First-principles data

1. NiTiO2Br2, isolated sheet: PBEsol (remark: doubtful) ionization potential 5.9 eV
2. InGe2SbS5, sheet: LAK (remark: doubtful) ionization potential 6.2 eV
3. Mg2GeBr6, isolated sheet: HSE06@PBE ionization potential 6.9 eV
4. AlNbAs2I2, sheet: PBE+SOC (remark: doubtful) ionization potential 5.4 eV
5. ZrPtSe4, isolated sheet: HSE06 ionization potential 5.4 eV
6. CoCl2, sheet, +0.5% uniaxial strain in its plane, at right angles to a shortest lattice vector: PBE ionization potential 6.3 eV
7. InS, isolated sheet: HSE06 ionization potential 6.9 eV
8. NaSbBr4, isolated sheet, at the lattice parameters of AgSbBr4: HSE06 ionization potential 7.2 eV
9. Bi2Sb2SeTe5, sheet: HSE06 (remark: doubtful) ionization potential 5.6 eV
10. ordered W0.5Mo0.5S2, isolated sheet: HSE06@PBE ionization potential 6.0 eV
11. PbBr2, isolated sheet: PBE ionization potential 7.0 eV
12. CrMoO6, isolated sheet, under an in-plane biaxial strain of -1%: PBEsol (remark: doubtful) ionization potential 8.5 eV
13. PbSeO3, isolated sheet, under an in-plane biaxial strain of +3%: PBE0@PBE ionization potential 7.2 eV
14. MnBi2Te4, isolated sheet: HSE06 ionization potential 5.4 eV
15. Sb2S3, sheet, +1.5% biaxial strain in its plane: HSE06@PBE ionization potential 5.7 eV
16. GeSb2S2Te2, isolated sheet: LDA (remark: doubtful) ionization potential 6.4 eV
17. AsSbSTe2, isolated sheet, under an in-plane biaxial strain of +1.6%: HSE06+D3(BJ) (remark: doubtful) ionization potential 6.1 eV
18. ordered GaTeCl0.5I0.5, isolated sheet: PBEsol (remark: doubtful) ionization potential 6.0 eV
19. Ge2Sc2S5, isolated sheet: WC ionization potential 6.1 eV
20. Sb2STe2, isolated sheet, under an in-plane biaxial strain of -1.2%: PBE ionization potential 5.1 eV
21. AuBr, isolated sheet, uniaxial strain of +1.5% in the sheet plane, transverse to the shortest primitive vector: WC ionization potential 5.2 eV
22. PtPdSe2S2, isolated sheet, ε = +1.5% along the shortest lattice translation, zero transverse strain: PW91 (remark: doubtful) ionization potential 5.8 eV
23. ScTeCl, isolated sheet, uniaxially strained by -2% along a shortest lattice vector: r2SCAN ionization potential 7.3 eV
24. ordered MoS0.5Se1.5, isolated sheet: HSE06 (remark: doubtful) ionization potential 6.0 eV
25. Al2TeSe, sheet: PBE0@PBE (remark: doubtful) ionization potential 6.3 eV
26. SnS2, isolated sheet: PBEsol ionization potential 6.8 eV
27. GeYSbSe4, sheet: PBE ionization potential 5.8 eV
28. ZnSnS2, sheet: HSE06 (remark: doubtful) ionization potential 6.6 eV
29. HfSSe, isolated sheet: LAK ionization potential 6.1 eV
30. CdSeMoO6, sheet, -1.5% biaxial strain in its plane: HSE06@PBE ionization potential 9.6 eV
31. Bi2SSeTe, isolated sheet, under an in-plane biaxial strain of +1.5%: PBEsol (remark: doubtful) ionization potential 6.0 eV
32. ZrPtS2Se2, isolated sheet, uniaxial strain of +3% in the sheet plane, transverse to the shortest primitive vector: PBE (remark: doubtful) ionization potential 5.4 eV